{"formula": "AlMoTi₂", "sg": "P4/mmm, tetragonal", "case": "(1 1 0) surface plane, 11.4 Å film", "xc": "MACE-MPA-0 (machine-learned potential)", "surface energy [J/m2]": 2.01}
{"formula": "La3ScO6", "sg": "Amm2", "case": "(010) surface, 9.3 Å film", "xc": "DFT (r2SCAN)", "electron affinity [eV]": 1.51}
{"formula": "CaGeZn", "sg": "P31m, trigonal", "case": "neutral zinc vacancy (V_Zn), 27-atom cell", "xc": "DFT (PBEsol)", "density of states within about 0.4 eV of the Fermi level [states/eV per atom]": 0.290}
{"formula": "Fe₂MnNi", "sg": "I4/mmm, tetragonal", "case": "(1 0 0) surface plane, 5.2 Å film", "xc": "hybrid DFT (HSE06)", "remark": "doubtful: it includes the strain energy of another functional's geometry", "surface energy [J/m2]": 1.41}
{"formula": "CoNiSi", "sg": "Pnma, orthorhombic", "case": "(1 1 0) surface plane, 8.8 Å film", "xc": "r2SCAN+rVV10", "work function [eV]": 4.74}
{"formula": "Cu₂Sb₃", "sg": "R-3c, rhombohedral", "xc": "DFT (PBEsol)", "density of states within about 0.2 eV of the Fermi level [states/eV per atom]": 0.365}
{"formula": "ZrAuGa", "case": "(11-20) film, about 9 Å thick, with Ag for the outermost Au", "xc": "SOGGA", "density of states within about 0.2 eV of the Fermi level [states/eV per atom]": 0.944}
{"formula": "Al₂As₃In₄P₂Sb", "sg": "Pm, monoclinic", "xc": "hybrid DFT (HSE06)", "calculated band gap [eV]": 0.51}